{"formula": "Al1 In1 Sb2", "sg": "P4/mmm, #123", "xc": "r²SCAN+D4", "remark": "doubtful: it includes the strain energy of another functional's geometry", "mixing enthalpy with respect to Fm-3m InSb and Fm-3m AlSb [meV per atom]": 36.69}